Calculated properties

* rupture of the silicon–oxygen bond of the low-k organosilicate model compound Si(CH3)2(OH)-OSi(OH)3 by the F⁻ anion in an aqueous medium, 3 further explicit waters, etchant at 1 mol/L, associative path: ωB97M-V/SMD//B3LYP-D4 (remark: this method missed its lab check; no saddle was found, so a constrained structure stands in for it) ΔE_elec of TS1 (Si-F formation) vs. separated reactants -31.4 kJ mol⁻¹
* Si-N bond breaking by F⁻(aq) in SiCN modeled as a SiF3-NHCH3 cluster, 3 further explicit waters, etchant at 1 mol/L, associative path: ωB97M-V/SMD//B3LYP-D4 (remark: this method missed its lab check; no saddle was found, so a constrained structure stands in for it) ΔE_elec of TS1 (Si-F formation) vs. separated reactants -26.3 kJ mol⁻¹
* Si-Si cleavage reaction between F⁻(aq) and the Si(SiH3)F2-SiH3 cluster model of silicon, 4 further explicit waters, etchant at 1 mol/L, associative path: ωB97M-V/SMD//B3LYP-D4 (remark: this method missed its lab check; no saddle was found, so a constrained structure stands in for it) ΔE_elec of TS1 (Si-F formation) vs. separated reactants -36.7 kJ mol⁻¹, relative electronic energy of TS2 (Si–Si scission, separated reactants = 0) -18.2 kJ mol⁻¹
* cleavage of the Hf–O bond by the oxygen atom of NH2OH in a Hf(OH)3-OHf(OH)3 cluster representing HfO2 in water, 3 further explicit waters, etchant at 1 mol/L, a path on which the metal first binds the new group: ωB97M-V/SMD//B3LYP-D4 (remark: this method missed its lab check; includes the metal's uptake of water; the metal may hold too few waters; forms with a further bridge, which can be much lower, were left out) ΔE_elec of TS1 (Hf-O formation) vs. separated reactants -147.1 kJ mol⁻¹, ΔEel of the intermediate vs. separated reactants (scissile bond intact, new non-aqua ligand on the metal) -198.6 kJ mol⁻¹, ΔE(TS2, Hf–O cleavage) relative to separated reactants -137.3 kJ mol⁻¹